Calculated properties

Formula & System & Method & Remark & q (E_VBM ≤ EF ≤ E_CBM, Al₀.₂₅Ga₀.₇₅N) [e] \\
\hline
an N dangling bond (backed by two Ga and one Al) with Se in place of the N near the interface of Al2O3 on Al0.25Ga0.75N(0001) & 1.3 Å into the Al0.25Ga0.75N from interface 2, the N face, (000-1), of Al0.25Ga0.75N against Al2O3 & HSE06 & one site in one model; shallow levels aren't counted & 0.00 \\